{"compound": "ZrWGe", "space_group": "Pnma", "method": "LDA", "density of states within about 0.4 eV of the Fermi energy [states/eV per atom]": 0.427}